DFT results

With r2SCAN, we obtain for GeNi$_{2}$Sr [#194] an enthalpy of formation of -0.41 eV per atom.
Calculations on PtZn$_{3}$ [#221] with r2SCAN yield an enthalpy of formation of -0.40 eV per atom.
With r2SCAN, we obtain for Pt$_{7}$Si$_{4}$ [#215] an enthalpy of formation of -0.68 eV per atom.
Calculations on BGaMo$_{2}$ [#194] with PBEsol yield an enthalpy of formation of -0.27 eV per atom.
With r2SCAN, we obtain for Co$_{2}$O$_{9}$Pd$_{3}$ [#2] an enthalpy of formation of -0.73 eV per atom.
With HSE06, we obtain for AsS$_{4}$Sc [#2] an enthalpy of formation of -0.87 eV per atom.
Calculations on O$_{6}$PbRe$_{2}$ [#166] with r2SCAN+rVV10 yield an enthalpy of formation of -1.66 eV per atom.
Calculations on ordered In$_{0.5}$Al$_{0.5}$As [#160] with HSE06 yield an enthalpy of formation of -0.46 eV per atom.
With r2SCAN+rVV10, we obtain for AgInSiSe4 [I-4] an enthalpy of formation of -0.49 eV per atom.
Calculations on spinel Co$_{2}$MgO$_{4}$ with r2SCAN+U yield an enthalpy of formation of -1.78 eV per atom.
With r2SCAN, we obtain for Ag$_{2}$CdO$_{4}$Sn [#12] an enthalpy of formation of -1.09 eV per atom.
Calculations on AsTa$_{9}$ [#63] with r2SCAN+rVV10 yield an enthalpy of formation of -0.15 eV per atom.
With r2SCAN, we obtain for Br$_{6}$Cl$_{2}$K$_{6}$Mg [#225] an enthalpy of formation of -1.99 eV per atom.
Calculations on 2H-S$_{2}$W [#194] with r2SCAN+rVV10 yield an enthalpy of formation of -0.92 eV per atom. In experiments on S2W (P63/mmc), the formation enthalpy is -259.4 kJ/mol, or -0.8962 eV/atom (C7, 298.15 K).
With r2SCAN, we obtain for AgCo$_{4}$Sc$_{3}$ [#229] an enthalpy of formation of -0.05 eV per atom.
Calculations on Ba$_{2}$IP [#160] with r2SCAN+rVV10 yield an enthalpy of formation of -1.69 eV per atom.